{"formula": "aluminum nitride (AlN)", "case": "Al-site K, charge -1, spin 1/2, about Cs symmetry, nucleus: K with 5 N at 2.29 to 3.10 Å, part of the defect, 2.29 Å from the atom with the most spin", "xc": "HSE06 hybrid DFT", "remark": "the isotropic part lacks core polarization", "A_iso(³⁹K) [MHz]": 13.9, "anisotropic ³⁹K hyperfine constant b (A∥ = a + 2b) [MHz]": 7.45}